Task: estimate the r²SCAN+rVV10 result for Ag3BO3 (space group R-3c).
Answer: incompressibility 91 GPa